Simulation summary

formula & symmetry & case & method & remark & hole mass (harmonic mean over directions) [m_e] \\
\hline
YGe2TaO8 & I-4 & - & GGA-PBEsol & doubtful & 1.520 \\
Na2InAgH4O4 & I-42m & - & GGA-PBE & - & 0.255 \\
WTeMo2O12 & P4 & - & r²SCAN & doubtful & 1.842 \\
alpha-GeSe & - & freestanding sheet, 3-layer stack & r2SCAN+rVV10 & - & 0.302 \\